Computed values

L12 ScAl3, P = 5 GPa by PBE+D2 => electronic DOS in a window of about ±0.2 eV centered on the Fermi energy 0.294 states/eV per atom, average vF 7.843 10⁵ m/s